First-principles data

CCHCHCHCC adsorbate on Cu(111) by rev-vdW-DF2 => shortest interfacial C–Cu bond, adsorbate C to surface Cu 1.93 angstrom, length of the longest C-C bond within the adsorbed species 1.42 angstrom, longest C-H bond length in the adsorbate 1.10 angstrom